formula & symmetry & system & theory & net Bader charge on Zr in the ground state [e] & Δq_Bader(Zr) relative to the pristine bulk [e] \\
\hline
monoclinic ZrO2 & P21/c & interstitial H next to interstitial H, charge 0, atom: Zr with 2 H at 2.06 to 2.11 Å and 7 O at 2.09 to 2.27 Å, 2.1 Å from the defect & r2SCAN meta-GGA & 2.64 & -0.02 \\